Calculated properties

When the initial uptake of (cyclopentadienyl)tris(dimethylamido)hafnium after the inhibitor pyrrole (100 Pa; a layer with a one-molecule gap in each cell wherever it stays) on clean (111) surface of copper in comparison with amorphous SiO₂ bearing 4.1 OH per square nanometer (at 10 Pa precursor) is calculated with transition-state theory on optB88-vdW//r²SCAN+rVV10 (no better than guessing on published processes) (remark: r2SCAN+rVV10 missed its lab check on sticking probabilities; first steps on ideal surfaces, not a film's selectivity; one patch of a glass that a learned potential made; the slab has a lower form; this approach missed its lab check on selectivity; uptake on Cu(111) is rough; uptake on SiO2 is rough), the log10 of the uptake rate ratio of Cu(111) to SiO₂ at 150 °C is -0.1, the log10 of the uptake rate ratio of Cu(111) to SiO₂ at 250 °C is -0.8 and the log10 of the uptake rate ratio of Cu(111) to SiO₂ at 350 °C is -1.6.